Calculated properties

Compound & Case & Functional & Remark & Result \\
\hline
Mo(110)-(2×1)-O, 0.5 ML O in threefold hollow sites & one impact of a neutral 50 eV Ar atom, normal incidence, aimed 0.1 Å from the highest Mo atom, on a line passing 1.77 Å from O 1.1 Å above the top and 1.78 Å from O 1.1 Å above the top, slab at 0 K, depth measured below the host's highest atom, negative above it & r2SCAN molecular dynamics & one trajectory, not a mean & kinetic energy of the projectile at t = 0.8 fs 50.03 eV; kinetic energy of the projectile at t = 5 fs 49.92 eV; kinetic energy of the projectile at t = 9.2 fs 49.28 eV; kinetic energy of the projectile at t = 13.5 fs 46.40 eV; kinetic energy of the projectile at t = 18 fs 32.08 eV; kinetic energy of the projectile at t = 21.3 fs 7.69 eV \\
reconstructed a-SiO$_2$ surface with F & one impact of a neutral 25 eV Kr atom, target at 0 K, bombarded at normal incidence, line of incidence 0.56 Å from F (1.4 Å below the surface) and 0.92 Å from Si (2.3 Å below), depth zero at the highest host atom, negative on the vacuum side & r2SCAN molecular dynamics & the total energy wasn't well conserved; one trajectory, not a mean; a learned potential made the glass & kinetic energy of the projectile at t = 1.3 fs 25.02 eV; kinetic energy of the projectile at t = 9.8 fs 24.86 eV; kinetic energy of the projectile at t = 18.5 fs 23.13 eV; kinetic energy of the projectile at t = 28 fs 15.40 eV; kinetic energy of the projectile at t = 41.2 fs 8.45 eV; kinetic energy of the projectile at t = 57.6 fs 4.65 eV \\
chlorinated m-HfO$_2$($\bar{1}$11) with 2.3 on-top Cl and 6.9 bridge-site Cl per nm² & one impact of a neutral 15 eV Ar atom, incident along the normal, aimed at a point 0.1 Å from the highest atom, which is Cl, on a line that passes 0.07 Å from Cl 2.1 Å above the top and 0.70 Å from Hf 0.2 Å below the top, slab at 0 K, depths below the host's highest atom, negative above it & r2SCAN molecular dynamics & the total energy wasn't well conserved; one trajectory, not a mean & kinetic energy of the projectile at t = 98.8 fs 0.70 eV; kinetic energy of the projectile at t = 133.9 fs 0.71 eV; kinetic energy of the projectile at t = 166.9 fs 0.71 eV \\
bare Cu(111) & one impact of a neutral 50 eV Ar atom, incident at 30° from the normal, on a line that passes 0.53 Å from Cu at the top and 1.92 Å from Cu at the top, slab at 0 K, depths below the host's highest atom, negative above it & r2SCAN molecular dynamics & one trajectory, not a mean & kinetic energy of the projectile at t = 0.8 fs 50.02 eV; kinetic energy of the projectile at t = 5 fs 49.97 eV; kinetic energy of the projectile at t = 9.2 fs 49.81 eV; kinetic energy of the projectile at t = 13.4 fs 49.22 eV; kinetic energy of the projectile at t = 17.6 fs 47.27 eV; kinetic energy of the projectile at t = 22.1 fs 35.36 eV \\
Si(100)-(2×1), with one Cl on each dimer atom & one impact of a neutral 25 eV Kr atom, incident along the normal, aimed at a point 0.1 Å from the highest Si atom, on a line that passes 0.75 Å from Cl 1.9 Å above the top and 0.10 Å from Si at the top, slab at 0 K, depths below the host's highest atom, negative above it & r2SCAN molecular dynamics & one trajectory, not a mean & kinetic energy of the projectile at t = 1.3 fs 25.02 eV; kinetic energy of the projectile at t = 9.8 fs 24.95 eV; kinetic energy of the projectile at t = 18.5 fs 24.12 eV; kinetic energy of the projectile at t = 27.4 fs 19.47 eV; kinetic energy of the projectile at t = 33.6 fs 13.45 eV; kinetic energy of the projectile at t = 40.3 fs 8.75 eV \\
uncovered amorphous Al$_2$O$_3$ surface & one impact of a neutral 15 eV Ar atom, target at 0 K, bombarded at normal incidence, line of incidence 0.79 Å from O (0.6 Å below the surface) and 0.88 Å from Al (1.2 Å below), depth zero at the highest host atom, negative on the vacuum side & r2SCAN molecular dynamics & the total energy wasn't well conserved; one trajectory, not a mean; a learned potential made the glass & kinetic energy of the projectile at t = 1.3 fs 15.02 eV; kinetic energy of the projectile at t = 8.9 fs 14.88 eV; kinetic energy of the projectile at t = 16.7 fs 13.51 eV; kinetic energy of the projectile at t = 25.4 fs 7.85 eV; kinetic energy of the projectile at t = 34.2 fs 2.23 eV; kinetic energy of the projectile at t = 46.5 fs 0.77 eV \\
O-covered W(110) (14.2 O nm⁻², added to the bare surface) & one impact of a neutral 25 eV Ar atom, normal incidence, aimed 0.1 Å from the highest W atom, on a line passing 1.59 Å from O 1.2 Å above the top and 1.61 Å from O 1.2 Å above the top, slab at 0 K, depth measured below the host's highest atom, negative above it & r2SCAN molecular dynamics & one trajectory, not a mean & kinetic energy of the projectile at t = 44.3 fs 7.50 eV; kinetic energy of the projectile at t = 54.9 fs 8.13 eV; kinetic energy of the projectile at t = 65.2 fs 8.36 eV; kinetic energy of the projectile at t = 75.4 fs 8.40 eV \\
β-Si3N4(0001) with 6.0 NH2 and 6.0 NH per nm², after 4.0 exchanges per nm² of NH2 for Cl & one impact of a neutral 25 eV Ar atom, incident along the normal, aimed at a point 0.1 Å from the highest Si atom, on a line that passes 0.53 Å from H 0.8 Å above the top and 0.93 Å from N at the top, slab at 0 K, at the moment of the greatest force on the projectile & r2SCAN molecular dynamics & the total energy wasn't well conserved; one trajectory, not a mean & kinetic energy of the projectile 14.34 eV \\
(2×1)-reconstructed Si$_{0.5}$Ge$_{0.5}$(100) surface with every dimer atom capped by a single Cl & one impact of a neutral 35 eV Ar atom, at normal incidence onto a 0 K slab, aimed 0.1 Å from the highest Si, flight line 0.64 Å from Cl (1.9 Å above the top) and 0.10 Å from Si (at the top), depth below the top host atom, heights above it negative & r2SCAN molecular dynamics & one trajectory, not a mean & kinetic energy of the projectile at t = 35 fs 7.73 eV; kinetic energy of the projectile at t = 45.8 fs 4.90 eV; kinetic energy of the projectile at t = 113.7 fs 1.05 eV; kinetic energy of the projectile at t = 233.3 fs 0.72 eV; kinetic energy of the projectile at t = 329.3 fs 1.19 eV; kinetic energy of the projectile at t = 395.3 fs 1.76 eV \\